Computed values

compound	space group	functional	result
CrSi2-type tantalum digermanide	-	optB86b-vdW	total magnetic moment per atom 0.00 μ_B/atom
intermetallic HoZnIn5	P4/mmm, #123	Meep, on r2SCAN+rVV10	contrast for dense lines and spaces on the mask 93.7 %; mask-induced best-focus difference between two pitches 19.4 nm
intermetallic Re3Co	P63/mmc, #194	r2SCAN	K_0 354 GPa
Lu4Ni2C5 (lutetium nickel carbide)	Pmm2, #25	r2SCAN	ΔE_f -0.49 eV atom⁻¹